First-principles data

TaNbCP (P6̄m2, hexagonal), (112̄0)-oriented surface, 6.1 Å film by PBEsol → work function 4.65 eV
HfSnO₄ (P2₁/m, monoclinic), (010)-oriented surface, 6.9 Å film by HSE06@PBE → ionization energy 8.07 eV
NbMoN2 (P63/mmc) by PW91 → density of states within about 0.4 eV of the Fermi level 0.303 states/eV per atom
Ta₃NbO₁₀ (Amm2, orthorhombic), neutral v_O (site 5 of 6), 28-atom cell, from the pure elements by PBEsol → defect formation energy 6.01 eV